compound, space group, system, theory, remark, result
I atom loss from gaseous TeI3 to form TeI2, -, -, CCSD(T)//ωB97X-D3(BJ), not checked against measurements, "bond strength (BDE, 0 K) 0.45 eV"
rock salt MgO, -, "H_i, charge state -1, free-carrier scattering neglected, defect concentration 1 × 10²⁰ cm⁻³", r2SCAN + T-matrix and Boltzmann transport, this method missed its lab check on dopants that give free carriers; the defect's scattering is probably a little low, relative reduction in κ_ph (300 K) 25 %; additional thermal resistivity at 300 K 6.1 m K/kW
the gas-phase dissociative electron attachment e⁻ + PbOF → PbO + F⁻, -, -, B2GP-PLYP-D3(BJ)//ωB97X-D3(BJ), not checked against measurements, thermochemical threshold at 0 K -0.85 eV
CH3C* → CH2C* + H* on Rh(111), -, -, harmonic transition-state theory on rev-vdW-DF2, this method missed its lab check on barriers, "log₁₀ of the forward rate constant k_f (s⁻¹) at 200 °C 4.5; log₁₀ of the forward rate constant k_f (s⁻¹) at 300 °C 5.9; log₁₀ of the forward rate constant k_f (s⁻¹) at 400 °C 6.9; log₁₀(k_−1/s⁻¹), reverse step, per site with θ = 1 for each reacting adsorbate, T = 300 °C 7.5"
(0001)-oriented wurtzite Al0.67Sc0.33N between shorted (111)-oriented platinum electrodes, -, "8 cation planes thick, ordered alloy with zigzag chains of the rarer cation, fcc Pt strained to fit the film, single domain, with 1 N added for each outermost cation at its top interface", RPBE on r2SCAN+rVV10 geometries, "not checked against measurements; an interface reacted; such voltages were far off in lab checks, mostly with the wrong sign", V_bi at D = 0 (top electron barrier minus bottom) 0.04 V
"reaction of W(CH3)6(g) with Si2H6(g) to give WSi2(s), 3 H2(g) and 6 CH3(g)", -, -, RPBE//rev-vdW-DF2, "this method missed its lab check, putting depositions too far uphill", E_elec(products) − E_elec(reactants) 5.38 eV; reaction free energy at 200 °C with each gas at 1 bar 0.11 eV; reaction free energy at 300 °C with each gas at 1 bar -0.84 eV; reaction free energy at 400 °C with each gas at 1 bar -1.78 eV
Si40O40N18C10H14 model of amorphous SiOCN with 11 at.% hydrogen, -, "one NO molecule, in one cell's bottleneck window, ringed by 7 Si, 2 N and 5 O, centered 1.8 Å from the nearest glass atom before guest insertion, minimum guest–host separation 2.40 Å (N–O)", r2SCAN on r2SCAN+rVV10 geometries, not checked against measurements; the glass is a bond-switching model; the search can miss sites where the gas takes an electron or reacts, "activation energy of permeability (peak of the lowest-barrier path across the glass, gas-phase reference) 1.85 eV; diffusion energy barrier ΔE_diff (top of the easiest pathway through the glass, with the lowest-energy site as zero) 2.00 eV"
reaction Ni(dmap)2(g) + 2 SiH3Cl(g) → NiSi(s) + 2 CH3N(CH3)CH2C(CH3)O(g) + SiCl2(g) + 4 H2(g), -, dmap: 1-dimethylamino-2-propoxide, r2SCAN+rVV10//rev-vdW-DF2, "this method missed its lab check, putting depositions too far uphill", E_elec(products) − E_elec(reactants) 1.91 eV; reaction free energy at 200 °C with each gas at 1 bar -1.54 eV; reaction free energy at 300 °C with each gas at 1 bar -2.16 eV; reaction free energy at 400 °C with each gas at 1 bar -2.79 eV
amorphous indium gallium zinc oxide with an atomic ratio of In:Ga:Zn = 2:2:1, -, "O atom (of a hydroxyl; neighbours Ga at 1.92 Å (which has 5 O), Zn at 2.00 Å (4 O); H at 0.995 Å; 1.0 Å from the defect) at interstitial H (charge +1; as a hydroxyl; nearest metals Ga at 2.3 Å, Zn at 2.5 Å, Zn at 2.9 Å, In at 3.0 Å and In at 3.1 Å)", r2SCAN ΔSCF, "a learned potential made the glass; without the cell's charged background, about 0.2 eV higher per unit of positive charge", O 1s core-level binding energy shift relative to the O average in the defect-free film 1.47 eV
diamond cubic Si, -, "Fe_Si, 1 × 10²⁰ cm⁻³ defects in the -1 charge state, 1 unpaired electron each, excluding scattering by free carriers", r2SCAN + T-matrix and Boltzmann transport, "this method missed its lab check on dopants that give free carriers; leaves out scattering by the defect's spin or reorientation; rough, as its electronic state depends on the k-points", relative reduction in κ_ph (300 K) 75 %; additional thermal resistivity at 300 K 18 m K/kW
a-InGaZnO4 at a low density of 5.24 g/cm³, -, "O atom (bonded to 2 In and 2 Zn; 2.79 Å from the defect) at interstitial H (charge -1; as H on metal; nearest metals Ga at 1.6 Å, Zn at 2.4 Å, Zn at 2.4 Å, Zn at 2.8 Å and In at 3.0 Å)", HSE06 on r2SCAN geometries, such values missed their lab check; a learned potential made the glass; usually not the lowest form at this charge, NQCC C_Q for ¹⁷O -1.91 MHz
bare W(110), -, "reaction HfCp(NMe2)3 → Hf(C5H5)(NMe2)2* + NMe2* (HfCp(NMe2)3 = (cyclopentadienyl)tris(dimethylamido)hafnium) at a full inhibitor layer of trimethylamine (bound by NMe3 → C3H8N* + ½ H2; 3.4 per nm²), 1.48 nm² cell, gas at 10 Pa", transition-state theory on r2SCAN+rVV10, "not checked against measurements; from a constrained structure, not a true saddle; with estimated vibrations", log10(A / s⁻¹) for the reaction from the adsorbed state at 250 °C 8.2; log10 of the rate constant from the adsorbed state in s⁻¹ at 250 °C -29.1
the reaction C2H4* → 2 CH2* on Ru(10-11), -, -, harmonic transition-state theory on rev-vdW-DF2, this method missed its lab check on barriers, "log₁₀ of the forward rate constant k_f (s⁻¹) at 200 °C 5.3; log₁₀ of the forward rate constant k_f (s⁻¹) at 300 °C 6.7; log₁₀ of the forward rate constant k_f (s⁻¹) at 400 °C 7.8; log₁₀(k_−1/s⁻¹), reverse step, per site with θ = 1 for each reacting adsorbate, T = 300 °C 2.5; log10 of the reactive sticking probability at 300 °C 0.0"
BH2I* → BH2* + I* on Mo(321), -, -, harmonic transition-state theory on r2SCAN+rVV10//rev-vdW-DF2, the same calculation in rev-vdW-DF2 missed its lab check on barriers; no saddle was found on the path, "log₁₀(k_−1/s⁻¹), reverse step, per site with θ = 1 for each reacting adsorbate, T = 300 °C -0.6; log10 of the reactive sticking probability at 300 °C 0.0"
BN, F-43m, "30° Shockley partial dislocation, dislocation with b = 1/6⟨112⟩ lying along ⟨110⟩ in the (111) slip plane, lowest-lying core structure located, periodic dipole model, 12 Å between cores", r²SCAN, "not checked against measurements; the cell has little or no gap, so it may not be converged", "shortest B-N bond length at the N core 1.47 angstrom; max. B-N bond length, N core 1.68 angstrom"
SiH2Cl2 adsorbed at the Ru/Si-terminated (110) face of CsCl-type RuSi, -, -, optB88-vdW//rev-vdW-DF2, "the same calculation in rev-vdW-DF2 missed its lab check; some starts fell apart, so it may be short-lived", "ΔE_ads (negative for stable adsorption) -1.51 eV; formation energy relative to HCl(g), SiH4(g) and H2(g) -3.16 eV"
TS3 structure on the Si–O cleavage pathway of Si(OSiH3)F2-OSiH3 (a molecular model of SiO2) reacting with NH3 in water, -, "3 further explicit waters, etchant at 1 mol/L, associative path; at this point: 3 H transfers", B3LYP-D4/C-PCM, -, Si-O bond distance (bond to the leaving group) 1.793 angstrom; modulus of the imaginary frequency ω_i 499 cm⁻¹
Al7BN8, Cm, "C_N, ordered alloy, 2a site coordinated by 1 B and 3 Al at an average distance of 1.83 Å", r²SCAN, -, "Q_Bader(C), q = +3 -0.65 e; Q_Bader(C), q = +2 -1.45 e; Q_Bader(C), q = 0 -2.42 e; Q_Bader(C), q = -1 -2.97 e"
Pd_Mo defect 5.0 Å beneath the Si-terminated surface of tetragonal MoSi2(112), -, -, rev-vdW-DF2, this method missed its lab check on pure metals, substitution energy of Pd for Mo relative to bulk Pd and bulk Mo 1.63 eV
Si4O5N2/Si(001) stack, -, "O atom (bonded to 2 Si at 1.62 to 1.66 Å with an angle of 121°; 3.3 Å from the defect's centre; 1.8 Å into the Si from the interface) at a Si dangling bond (backed by three Si, a model of the Pb1 centre) (charge +1; 1.4 Å into the Si from the interface) in a stack", PBEsol ΔSCF on HSE06 geometries, atoms' shifts narrowly missed their lab check; one small model of the interface, "O 1s chemical shift relative to the same atom in the absence of the defect 0.37 eV; O 1s core-level shift in the initial-state approximation, with respect to the same atom in the absence of the defect 0.47 eV; O 1s chemical shift due to final-state effects, relative to the same atom in the defect-free system -0.10 eV"
isolated neutral In–Xe atom pair, -, "lowest state found, impact parameter b = 0, vs. E_cm", scalar-relativistic CCSD(T), "not checked against measurements; less sure, as one determinant describes the pair poorly", minimum approach distance at an energy of 1000 eV 0.740 angstrom; minimum approach distance at an energy of 3000 eV 0.532 angstrom
silyl-transfer reaction AlH(CH3)2 + SiH4 → AlH(SiH3)(CH3) + CH4 in the gas phase, -, -, transition-state theory with Eckart tunneling on ωB97M-V//ωB97X-D3(BJ), not checked against measurements, log10 of the reaction efficiency k/k_coll at 100 °C in the high-pressure limit -22.5; log10 of the reaction efficiency k/k_coll at 200 °C in the high-pressure limit -18.6; log10 of the reaction efficiency k/k_coll at 300 °C in the high-pressure limit -16.0; log10 of the reaction efficiency k/k_coll at 400 °C in the high-pressure limit -14.1
P42/mnm phase of SnO2 in which bismuth substitutes for 2.08% of the tin atoms (5.7×10²⁰ dopants per cm³), -, "neutral dopants arranged periodically, fixed undoped r2SCAN cell, without spin-orbit interaction", LAK on r2SCAN geometries, not checked against measurements; the conduction band edge is ill-defined, "energy shift of the lowest minority-spin split CBM level relative to the undoped host -0.429 eV; spectral weight of the lowest component of the split conduction band minimum in the minority-spin channel 64 %; minority-spin CB edge shift (doped − undoped), second-lowest split level 0.607 eV; minority-spin spectral weight of the second-lowest level of the split conduction band edge 35 %"
hydroxylated α-Al2O3(0001) surface with 15.3 bridging OH groups per nm², -, "band of the bend of OH bonded to two Al and Hf (the lower in wavenumber of 2 such; 2 modes per cell) at the reacting site before the step O-HfCl3* + H2O → O-HfCl2(OH)* + HCl (earlier: HfCl4 binds at O-H and loses Cl as HCl), 1.4 nm² supercell", PBEsol, "such values missed their lab check in r2SCAN+rVV10; less sure, as it couples to atoms that were held", intensity-weighted harmonic frequency ΣI_iω_i/ΣI_i 806 cm⁻¹